Calculated properties

Crystal	Space group	Theory	Remark	Electron band mass [m_e]
MgCdHg$_2$SeTe$_3$	Cm, No. 8	r²SCAN-L	-	0.05
CsLiCdO$_2$	C2/m, No. 12	PBEsol	-	0.33
Cs$_4$SnPbSb$_4$	I222, No. 23	r2SCAN	doubtful	2.23
PbB$_2$S$_4$	I422, No. 97	LDA	doubtful	0.67
Cd2Mg5O7	R3m	r2SCAN	-	0.36
Cs$_2$ZnF$_4$	I4/mmm, No. 139	r2SCAN	-	0.46
Hf$_4$Ir$_4$BiSb$_3$	P$\bar{4}$3m, No. 215	r²SCAN+rVV10	-	0.15
CaLa$_2$SnO$_6$	R3, No. 146	PBEsol	-	0.62